First-principles data

Task: estimate the the study of adsorption in HSE06+D4 (starting from r2SCAN's structures) result for mullite-type Fe4Bi2O9(100) surface.
Answer: HSE06-D4 Ead of H -0.86 eV

Q: What does r²SCAN give for Ir2NiF9 (No. 150) (remark: the magnetic order is undecided)?
A: The net spin moment is 0.25 μB per atom.

Q: What does r²SCAN give for NpSm6O12 (No. 148) (remark: 4f moments left out; the magnetic order is undecided)?
A: The net spin moment is 0.05 μB per atom.

Q: What does r2SCAN+rVV10 give for Th2S3 (No. 62)?
A: The D_calc is 8.02 g cm⁻³, the energy relative to the most stable decomposition products is 5 meV per atom, the atomisation energy per atom is 6.64 eV atom⁻¹ and the electronic DOS g(EF) is 0.43 per eV per atom.
Experimentally, Th2S3 (Pnma) has a density of 7.87 g/cm³ (Sb2S3 type, theoretical density from lattice parameters, X-ray diffraction).

Task: estimate the r2SCAN+U ΔSCF, scaled to measurement result for Al2CaSe2S2 (No. 70).
Answer: estimated energy of the first Ce³⁺ 4f–5d absorption band 2.93 eV

Task: estimate the r2SCAN+U result for Fe3Mg4SrP16O48 (No. 2).
Answer: D_calc 2.99 g cm⁻³ and energy relative to the most stable decomposition products 21 meV per atom

Q: What does r²SCAN give for Fe6AlGe (P4/mmm)?
A: The formation energy per atom is -0.03 eV atom⁻¹.

Q: What does HSE give for ordered Na1.5Li0.5HfS3 (No. 12)?
A: The V/N is 20.2 A^3/atom.

Q: What does an optimally tuned hybrid (PBE-based, with a spin-orbit correction) give for Cs2TeSe2 (Cmc21)?
A: The calculated direct–fundamental bandgap difference (optimally tuned hybrid functional) is 0.05 eV.

Task: estimate the r²SCAN result for Zr3AlN2 (No. 194).
Answer: elongation of the equilibrium crystal habit 1.32, Wulff shape flatness 1, percentage of total facet area from the dominant form in the equilibrium morphology 47 %, ⟨γ⟩_Wulff 1.827 J/m^2, 5 nm particle formation energy -1.225 eV atom⁻¹ and ECS sphericity 0.93

Task: estimate the r²SCAN result for Ti4Sb2O11 (No. 15).
Answer: formation energy per atom -2.74 eV atom⁻¹

Task: estimate the r²SCAN result for a dilute Cd solute in Fe5Ir4 (I4/mmm).
Answer: solution energy of Cd 0.79 eV, enthalpy of dissolution per Cd atom at saturation 0.87 eV and Cd solute misfit volume ΔV 4.8 Å^3

Q: What does G₀W₀@r2SCAN (with r2SCAN's spin-orbit coupling added) give for IrS4 (P21/m)?
A: The calculated spin-orbit-corrected G0W0 minimum direct gap is 1.71 eV and the calculated G₀W₀+SOC gap difference Eg(direct) − Eg(fundamental) is 0.16 eV.

Task: estimate the r2SCAN+rVV10 result for the (010) surface of La2Ga4O9 (Pbam) (remark: a learned potential puts a cut that couldn't be used 0.28 J/m² lower; the crystal distorts in a learned potential).
Answer: χ (semilocal DFT) 0.83 eV and ionisation potential from a semi-local functional 4.33 eV

Task: estimate the r2SCAN+rVV10 result for LuTe3 (No. 63).
Answer: net spin moment 0.00 μB per atom

Q: What does r²SCAN give for ZnTi4N2 (No. 166) (remark: the magnetic order is undecided)?
A: The largest local moment is 0.11 μB, the saturation magnetization is 0.07 T, the abs((N_↑ − N_↓)/(N_↑ + N_↓)) at EF is 15 % and the energy change from FM to the most stable non-FM ordering is 1 meV per magnetic atom.

Task: estimate the r²SCAN result for a neutral vacancy on the Mg sublattice in Zn2MgTe3 (No. 9).
Answer: net moment change per monovacancy (ΔM_vac) 1.05 μB

Q: What does RPBE give for Os2CoB2(201) surface (No. 127)?
A: The Ead of H using RPBE is -0.39 eV, the Ead of S using RPBE is -1.61 eV and the DFT-RPBE ΔΔE_ads(H − S) is 1.23 eV.

Task: estimate the r²SCAN result for NbTa4Si3 (No. 140).
Answer: net spin moment 0.00 μB per atom

Task: estimate the r²SCAN result for Sn4AuCs3 (No. 59).
Answer: bulk modulus 15 GPa

Task: estimate the r2SCAN+rVV10 result for the (010) surface of Na3GeTe3 (P21/c).
Answer: surface energy 0.27 J/m^2

Task: estimate the r2SCAN+D4 result for SiSe2 (No. 14).
Answer: bulk modulus 16 GPa

Task: estimate the r2SCAN+rVV10 result for SbAsSe3 (No. 62).
Answer: D_calc 5.46 g cm⁻³, energy relative to the most stable decomposition products 25 meV per atom and atomisation energy per atom 2.98 eV atom⁻¹

Q: What does r²SCAN give for VAl2 (I41/amd)?
A: The D_calc is 4.04 g cm⁻³, the energy relative to the most stable decomposition products is 79 meV per atom, the atomisation energy per atom is 4.20 eV atom⁻¹ and the electronic DOS g(EF) is 0.45 per eV per atom.